First-principles data

Calculations on Ru(dmpd)2* → Ru(CH3C(CH)CHC(CH2)CH3)(dmpd)* + H* on Ru(0001) with 7.5 NH nm⁻² preadsorbed (1.59 nm² cell, dmpd: 2,4-dimethylpentadienyl) with harmonic transition-state theory on RPBE//rev-vdW-DF2 (remark: the layer has a lower arrangement that the search missed; may be too fast, as any rise to the separated fragments isn't counted) yield a log10(sr) at 300 °C, with sr the reactive sticking coefficient without blocking by the layer of -32.1.

With harmonic transition-state theory on optB88-vdW//rev-vdW-DF2, we obtain for the decomposition of surface-bound CH3CH(CH3)OH to surface-bound CH3C(CH3)OH and H on Mo(110) with 10.7 coadsorbed F atoms per nm² (1.12 nm² cell) (remark: the same calculation in rev-vdW-DF2 missed its lab check on clean surfaces' barriers; the layer has a lower arrangement that the search missed; the barrier may be too high, as the path starts above the reactants' lowest state; the barrier may be too low, as DFT didn't follow the whole path; any barrier to entering the layer is left out; may be too fast, as any rise to the separated fragments isn't counted) a log10(sr) at 300 °C, with sr the reactive sticking coefficient without blocking by the layer of -3.8.